First-principles data

When the reaction Mo(CO)6 → Mo(CO)5* + CO* at a full inhibitor layer of trimethoxy(phenyl)silane (bound by SiPh(OMe)3 → SiC9H13O3* + ½ H2; 1.3 per nm²), less one molecule per cell, on W(110) (clean surface) (1.48 nm² periodic slab, gas held at 10 Pa) is calculated with transition-state theory on rev-vdW-DF2//r²SCAN+rVV10 (remark: not checked against measurements; an upper limit; with estimated vibrations), the log10 of the reaction probability at 250 °C is 0.0.

We ran transition-state theory on rev-vdW-DF2//r²SCAN+rVV10 on the reaction [C4H9O3P]H* + Ru(EtCp)(dmpd) → [C4H9O3P]Ru(EtCp)* + Hdmpd (Ru(EtCp)(dmpd) = (2,4-dimethylpentadienyl)(ethylcyclopentadienyl)ruthenium) at a full inhibitor layer of butylphosphonic acid (bound by BuPO3H2 + OH* → PC4H10O3* + H2O; 3.4 per nm²) on amorphous SiO₂ with 4.1×10¹⁴ OH/cm² (1.45 nm² periodic slab, gas held at 10 Pa) (remark: not checked against measurements; a higher saddle may lie on the way; an unconfirmed saddle; one patch of a glass that a learned potential made; the slab has a lower form; with estimated vibrations) and found that its log10 of the reaction probability at 250 °C is -15.0.

We ran transition-state theory on optB88-vdW//r²SCAN+rVV10 on the reaction AlCl3 → AlCl* + Cl* + Cl* at a full inhibitor layer of (dimethylamino)trimethylsilane (bound by SiMe3(NMe2) → SiC5H14N* + ½ H2; 2.0 per nm²), less one molecule per cell, on bare Mo(110) (1.54 nm² cell, gas at 10 Pa) (remark: not checked against measurements; an upper limit; with estimated vibrations) and found that its log10 of the reaction probability at 250 °C is 0.0.

When the reaction [C2H5O]* + HfCl4 → Cl* + [C2H5O]HfCl3 at a full inhibitor layer of ethanol (bound by EtOH → C2H5O* + ½ H2; 7.8 per nm²), less one molecule per cell, on bare cubic TaN(100), distorted (1.54 nm² periodic slab, gas held at 10 Pa) is calculated with transition-state theory on r²SCAN+rVV10 (remark: not checked against measurements; a higher saddle may lie on the way; an unconfirmed saddle; the ideal slab's distortion is peculiar to this cell; with estimated vibrations), the log10 of the reaction probability at 250 °C is -26.3.

We ran transition-state theory on optB88-vdW//r²SCAN+rVV10 on the reaction [C6H6N]* + WOCl4 → Cl* + [C6H6N]WOCl3 at a full inhibitor layer of aniline (bound by aniline → C6H6N* + ½ H2; 4.5 per nm²) on bare TiN(100) (1.78 nm² cell, gas at 10 Pa) (remark: not checked against measurements; from a constrained structure, not a true saddle; the top may be a constrained point on the way into the layer; with estimated vibrations) and found that its log10 of the reaction probability at 400 °C is -12.3.

When the reaction O-H* + Hf(NMe2)4 → O-Hf(NMe2)3* + HNMe2 (Hf(NMe2)4 = tetrakis(dimethylamido)hafnium) at a full inhibitor layer of bis(dimethylamino)dimethylsilane (bound by SiMe2(NMe2)2 + H* → SiC4H12N* + C2H7N; 1.9 per nm²), less one molecule per cell, on disordered RuO2 layer on Ru(0001), with 3.8 OH per nm² (a model of ruthenium's native oxide) (1.57 nm² cell, gas at 10 Pa) is calculated with transition-state theory on optB88-vdW//r²SCAN+rVV10 (remark: not checked against measurements; from a constrained structure, not a true saddle; its electronic state is in doubt; one patch of a glass that a learned potential made; the products lie above the transition state; with estimated vibrations), the log10 of the reaction probability at 250 °C is 0.0.

We ran transition-state theory on ωB97M-V//r²SCAN+rVV10 on the reaction Mo(PhEt)2 → Mo(PhEt)* + PhEt (Mo(PhEt)2 = bis(ethylbenzene)molybdenum) on pristine amorphous HfO₂ (1.19 nm² periodic slab, gas held at 10 Pa) (remark: r2SCAN+rVV10 missed its lab check on sticking probabilities; a higher saddle may lie on the way; a lower path may exist; an unconfirmed saddle; an upper limit; one patch of a glass that a learned potential made) and found that its log10 of the reaction probability at 250 °C is -9.8.

We ran transition-state theory on HSE06-D3(BJ)//r²SCAN+rVV10 on the reaction MoO2Cl2 → MoO2Cl* + Cl* at a full inhibitor layer of aniline (bound by aniline + OH* → C6H6N* + H2O; 3.6 per nm²), less one molecule per cell, on OH-covered wurtzite CoO(0001) (5.7 bridging OH/nm²) as a model for the native oxide on Co (1.40 nm² periodic slab, gas held at 10 Pa) (remark: not checked against measurements; from a constrained structure, not a true saddle; the constraint may raise the top; with estimated vibrations) and found that its log10 of the reaction probability at 400 °C is 0.0.

When the reaction RuO4 → RuO3* + O* (opening one of the surface's Si-Si bonds, with one of its O inserted into a bond of the surface) on 2×1-reconstructed Si(100) with both atoms of each dimer terminated by one Cl apiece (1.18 nm² periodic slab, gas held at 10 Pa) is calculated with transition-state theory on HSE06-D3(BJ)//r²SCAN+rVV10 (remark: r2SCAN+rVV10 missed its lab check on sticking probabilities; a higher saddle may lie on the way; a lower, reacted state exists; a structure isn't fully relaxed), the log10 of the reaction probability at 250 °C is 0.0.

When the reaction [C4H9S]* + MoO2Cl2 → Cl* + [C4H9S]MoO2Cl at a full inhibitor layer of butanethiol (bound by BuSH → C4H9S* + ½ H2; 6.5 per nm²), less one molecule per cell, on bare NiAl(110) (0.92 nm² cell, gas at 10 Pa) is calculated with transition-state theory on optB88-vdW//r²SCAN+rVV10 (remark: not checked against measurements; from a constrained structure, not a true saddle; the products lie above the transition state; the reference layer relaxed to a lower form; the top may be a constrained point on the way into the layer; with estimated vibrations), the log10 of the reaction probability at 400 °C is -0.1.

We ran transition-state theory on r²SCAN+rVV10 on the reaction [C6H6N]* + MoCl5 → Cl* + [C6H6N]MoCl4 at a full inhibitor layer of aniline (bound by aniline + OH* → C6H6N* + H2O; 3.3 per nm²) on hydroxylated hexagonal La2O3(0001), with 10.0 OH per nm² (1.20 nm² cell, gas at 10 Pa) (remark: not checked against measurements; from a constrained structure, not a true saddle; the constraint may raise the top; the slab has a lower form; the surface has many forms, and lower ones may exist; with estimated vibrations) and found that its log10 of the reaction probability at 400 °C is -0.9.

We ran transition-state theory on r²SCAN+rVV10 on the reaction N-H* + SiCl4 → N-SiCl3* + HCl on amorphous Si3N4 with 4.3 NH2 and 4.3 NH per nm² (1.16 nm² cell, gas at 10 Pa) (remark: this method missed its lab check on sticking probabilities; a lower path may exist; an adduct forms first, over the path's highest saddle; its edge-sharing tetrahedra may be unusually reactive; one patch of a glass that a learned potential made; the slab has a lower form) and found that its log10 of the reaction probability at 250 °C is -2.9.